With optB88-vdW//r²SCAN+rVV10, we obtain for the reaction Ru(C6H6)(chd) → Ru(C6H6)* + chd (Ru(C6H6)(chd) = (benzene)(1,3-cyclohexadiene)ruthenium) at a full inhibitor layer of acetic acid (bound by AcOH + OH* → C2H3O2* + H2O; 3.4 per nm²) on amorphous SiO2 with 4.1 OH per 100 Å² of surface (1.45 nm² cell) (remark: not checked against measurements; from a constrained structure, not a true saddle; one patch of a glass that a learned potential made; the constraint may raise the top; the products lie above the transition state; the slab has a lower form) a transition-state energy relative to the separated reactants of 1.97 eV and a TS energy on the inhibited surface relative to that on the uninhibited surface, each at its best site of 1.63 eV.
Calculations on the reaction HfI4 → HfI3* + I* at a full inhibitor layer of acetylacetone (enol) (bound by Hacac → C5H7O2* + ½ H2; 2.7 per nm²) on bare Cu(111) (1.48 nm² cell) with r²SCAN+rVV10 (remark: not checked against measurements; from a constrained structure, not a true saddle; the inhibitors move aside, over an unknown barrier; the top may be a constrained point on the way into the layer) yield a transition-state energy relative to the separated reactants of -0.34 eV and a TS energy on the inhibited surface relative to that on the uninhibited surface, each at its best site of 2.29 eV.
With rev-vdW-DF2//r²SCAN+rVV10, we obtain for the reaction AlMe3 → AlMe2* + Me* (AlMe3 = trimethylaluminium) at a full inhibitor layer of acetic acid (bound by AcOH → C2H3O2* + ½ H2; 7.6 per nm²) on bare Ru(0001) (1.57 nm² cell) (remark: not checked against measurements; from a constrained structure, not a true saddle; the inhibitors move aside, over an unknown barrier) a transition-state energy relative to the separated reactants of 2.82 eV and a barrier height measured from the adsorbed state of 3.44 eV.
Calculations on the reaction [C4H9S]* + Ru(PhEt)(Et-chd) → [C4H9S]Ru(PhEt)* + Et-chd (Ru(PhEt)(Et-chd) = (1-ethyl-1,4-cyclohexadiene)(ethylbenzene)ruthenium) at a full inhibitor layer of butanethiol (bound by BuSH → C4H9S* + ½ H2; 5.6 per nm²), less one molecule per cell, on bare TiN(100) (1.78 nm² cell) with r²SCAN+rVV10 (remark: not checked against measurements; from a constrained structure, not a true saddle; its electronic state is in doubt; the reference layer relaxed to a lower form) yield a transition-state energy relative to the separated reactants of 3.60 eV and a barrier height measured from the adsorbed state of 4.23 eV.
With r²SCAN+rVV10, we obtain for the reaction SiH2(NEt2)2 → SiH(NEt2)2* + H* (SiH2(NEt2)2 = bis(diethylamino)silane) at a full inhibitor layer of aniline (bound by aniline → C6H6N* + ½ H2; 2.0 per nm²), less one molecule per cell, on clean W(110) (1.48 nm² cell) (remark: not checked against measurements) a transition-state energy relative to the separated reactants of -3.91 eV, a barrier height measured from the adsorbed state of 0.18 eV, a TS energy on the inhibited surface relative to that on the uninhibited surface, each at its best site of 0.04 eV and a reaction energy from the separated reactants to the adsorbed products of -4.08 eV.
With r²SCAN+rVV10, we obtain for the reaction Ru(tmm)(CO)3 → Ru(tmm)(CO)2* + CO (Ru(tmm)(CO)3 = tricarbonyl(trimethylenemethane)ruthenium) at a full inhibitor layer of aniline (bound by aniline + OH* → C6H6N* + H2O; 4.2 per nm²) on Cu2O(100) with 5.6 bridging OH per nm² (a model of copper's native oxide) (1.43 nm² cell) (remark: not checked against measurements; from a constrained structure, not a true saddle) a transition-state energy relative to the separated reactants of 3.68 eV, a barrier height measured from the adsorbed state of 4.20 eV and a TS energy on the inhibited surface relative to that on the uninhibited surface, each at its best site of 3.21 eV.
With optB88-vdW//r²SCAN+rVV10, we obtain for the reaction Ru(tmm)(CO)3 → Ru(tmm)(CO)2* + CO (Ru(tmm)(CO)3 = tricarbonyl(trimethylenemethane)ruthenium) at a full inhibitor layer of acetylacetone (enol) (bound by Hacac + OH* → C5H7O2* + H2O; 3.1 per nm²) on amorphous Ta2O5 with 4.7 OH per 100 Å² of surface (1.27 nm² cell) (remark: not checked against measurements; an unconfirmed saddle; one patch of a glass that a learned potential made; the slab has a lower form) a transition-state energy relative to the separated reactants of 1.03 eV, a barrier height measured from the adsorbed state of 1.92 eV and a TS energy on the inhibited surface relative to that on the uninhibited surface, each at its best site of 0.48 eV.
With r²SCAN on r²SCAN+rVV10 geometries, we obtain for the reaction Si-Si + NH3 → Si-NH2 + H-Si of one molecule with one Si-Si bond in silicon (amorphous, hydrogenated, 10 at.% H, cell formula H12Si108) (at one 2.33 Å bond picked as typical, with the attacked Si bonded to 4 Si, and the leaving Si to 4 Si at angles of 98°, 99° and 102° to the bond) (remark: barely checked against measurements; a learned potential made the glass; other bonds change too; some cells of the glass have a lower form; probably about 0.2 eV too low, to judge by coupled cluster on molecules) a transition-state energy relative to the gas-phase molecule and pristine glass of 5.03 eV.
Calculations on the reaction O-H* + HfCp(NMe2)3 → O-Hf(C5H5)(NMe2)2* + HNMe2 (HfCp(NMe2)3 = (cyclopentadienyl)tris(dimethylamido)hafnium) at a full inhibitor layer of butanethiol (bound by BuSH + OH* → C4H9S* + H2O; 3.3 per nm²), less one molecule per cell, on amorphous HfO2 with 6.7 OH per 100 Å² of surface (1.19 nm² cell) with ωB97M-V//r²SCAN+rVV10 (remark: not checked against measurements; an unconfirmed saddle; one patch of a glass that a learned potential made) yield a transition-state energy relative to the separated reactants of -0.75 eV, a barrier height measured from the adsorbed state of 0.15 eV and a TS energy on the inhibited surface relative to that on the uninhibited surface, each at its best site of 1.06 eV.
Calculations on the reaction [C6H13S]* + Mo(CO)6 → [C6H13S]Mo(CO)5* + CO at a full inhibitor layer of hexanethiol (bound by HexSH + OH* → C6H13S* + H2O; 4.5 per nm²), less one molecule per cell, on amorphous Al2O3 with 7.2 OH per nm² (1.11 nm² cell) with ωB97M-V//r²SCAN+rVV10 (remark: not checked against measurements; one patch of a glass that a learned potential made; the slab has a lower form) yield a transition-state energy relative to the separated reactants of 1.64 eV, a barrier height measured from the adsorbed state of 2.23 eV, a reaction energy from the separated reactants to the adsorbed products of 0.60 eV and a reaction energy to the fully separated products, referenced to the separated reactants of 0.61 eV.
With optB88-vdW//r²SCAN+rVV10, we obtain for the reaction O-[C6H11]* + HfCl4 → O-HfCl3* + [C6H11]Cl at a full inhibitor layer of 3-hexyne (bound by hexyne + H* → C6H11*; 2.7 per nm²) on amorphous TiO2 with 4.1 OH per nm² (1.46 nm² cell) (remark: not checked against measurements; an unconfirmed saddle; one patch of a glass that a learned potential made) a transition-state energy relative to the separated reactants of 0.13 eV and a barrier height measured from the adsorbed state of 1.97 eV.
Calculations on the reaction O-Zr(NMe2)3* + O3 → O-Zr(NMe2)2(NMeCH2-OOOH)* (oxidant's insertion; following O-H* + Zr(NMe2)4 → O-Zr(NMe2)3* + HNMe2; the grafted Zr is bonded to two O of the surface) on hydroxylated monoclinic ZrO2(-111) surface with a bridging OH density of 4.5 nm⁻² (1.33 nm² cell) with r²SCAN+rVV10 (remark: not checked against measurements; a higher saddle may lie on the way; a lower path may exist; one determinant describes ozone poorly) yield a transition-state energy relative to the separated reactants of -0.48 eV and a ΔE‡_rev of 1.77 eV.